First-principles data

B3LYP-D4/C-PCM with 12 explicit outer waters predicts that the aqueous [Ti(C2H5O7P2)(OH)(H2O)3]⁻ ion (octahedral, doublet, ligand bound by 2 phosphoryl O, protonated at alcohol O and phosphoryl O; ligand, in any protonation state: 1-hydroxyethane-1,1-diphosphonate) has an average Ti–O(phosphoryl) bond length of 2.025 Å, a mean Ti–OH bond distance of 1.917 Å, an average Ti–O distance to the coordinated water molecules of 2.162 Å, a number of solute–outer water hydrogen bonds with the solute as donor of 5 and a H-bond count with outer waters (solute as acceptor) of 10.